compound; space group; case; theory; remark; result
Hf4C3; R-3m; (10-11) face, film 14.1 angstroms in thickness; DFT (r2SCAN); -; density of states within about 0.2 eV of the Fermi level 0.556 states/eV per atom
SrYZn2Ga2; P-3m1; -; DFT (r2SCAN); -; density of states within about 0.2 eV of the Fermi level 0.356 states/eV per atom
Sc2O; I41/amd; (100) surface, 10.9 Å film; DFT-PBEsol; -; density of states within about 0.2 eV of the Fermi level 0.804 states/eV per atom
La6PS5; C2/m; (010) face, film 18.6 angstroms in thickness; DFT (r2SCAN); -; density of states within about 0.2 eV of the Fermi level 0.459 states/eV per atom
Ca2PtAs2; C2/m; -; DFT-PBEsol; -; "density of states within about 0.2 eV of the Fermi level 0.312 states/eV per atom; shear modulus (Hill average) 31.92 GPa; Young's modulus (Hill average) 82.23 GPa; Poisson's ratio (Hill average) 0.288; longitudinal speed of sound in a polycrystal 4.082 km/s; transverse speed of sound in a polycrystal 2.228 km/s"
BaAg2Sn2; I4/mmm; (100) face, film 9.6 angstroms in thickness; hybrid DFT (HSE06); -; density of states within about 0.2 eV of the Fermi level 0.357 states/eV per atom
Co5Pd; P-3m1; (10-10) face, film 6.6 angstroms in thickness; HISS; doubtful: the cells may be in different spin or electronic states, so their differences needn't come from the stated change; "density of states within about 0.2 eV of the Fermi level 0.200 states/eV per atom; spin polarisation near the Fermi level 26.55 %; largest spin moment on one atom 2.385 μB"
Sc4Rh3Cu; P4/mmm; (110) face, film 9.0 angstroms in thickness; DFT (r2SCAN); -; density of states within about 0.2 eV of the Fermi level 0.656 states/eV per atom
Sc5In4Ga; P4/mmm; -; MS1; -; density of states within about 0.2 eV of the Fermi level 0.796 states/eV per atom
TiFeCuAl; F-43m; (110) face, film 16.6 angstroms in thickness; DFT (r2SCAN); -; density of states within about 0.2 eV of the Fermi level 0.782 states/eV per atom
Hf2CSn; R3m; (11-20) surface, 9.9 Å film; hybrid DFT (HSE06); -; density of states within about 0.2 eV of the Fermi level 0.426 states/eV per atom
Rh3Sn; P63/mmc; (10-10) surface, 4.8 Å film; DFT (LDA); -; density of states within about 0.2 eV of the Fermi level 1.369 states/eV per atom
Heusler ScCu2Ga; -; (110) face, film 8.6 angstroms in thickness; WC; -; density of states within about 0.2 eV of the Fermi level 0.551 states/eV per atom
LaRhSb2; P4/nmm; -; HSEsol; -; density of states within about 0.2 eV of the Fermi level 0.538 states/eV per atom
TaAl; P6_3/mmc; -; r2SCAN+SOC; -; "density of states within about 0.2 eV of the Fermi level 0.432 states/eV per atom; mean Fermi velocity 5.949 10⁵ m/s"
FeB2 (iron diboride); P6_3/mmc; (10-10) face, film 4.8 angstroms in thickness; optPBE-vdW; -; "density of states within about 0.2 eV of the Fermi level 0.469 states/eV per atom; spin polarisation near the Fermi level -34.86 %; largest spin moment on one atom 0.821 μB"